First-principles data

Task: estimate the DFT (r2SCAN) result for near-interfacial V_O defect with one H atom added, a-Al2O3 on a-InGa3Zn2O8 (1.2 Å into the a-Al2O3 from interface 1) (remark: one site in one model; a nearby site is lower; a lower state of another sort isn't counted; includes a wider rearrangement of the stack; a lower structure may be missing; the passivant doesn't stay bonded at the defect; its depth differs with its charge; not checked against measurements).
Answer: binding energy versus interstitial H 4.1 Å into amorphous Al2O3, positive if bound, p-type limit with E_F at the a-InGa3Zn2O8 VBM 0.24 eV, binding energy (positive if bound) relative to interstitial H 4.1 Å into the amorphous Al2O3, Fermi level at mid-gap of amorphous InGa3Zn2O8 0.24 eV and binding energy of H relative to interstitial H at 4.1 Å into the amorphous Al2O3, positive for bound, E_F at the a-InGa3Zn2O8 CBM 0.24 eV